DFT results

Within DFT-r2SCAN, monoclinic Ag2Al2O5 in C2/m is found to have a formation enthalpy of -1.8 eV atom⁻¹.
rhombohedral ScMgZrNb2Al5 in R-3m was studied in DFT-PBEsol, where its calculated VBM–CBM gap equals 0.0 eV.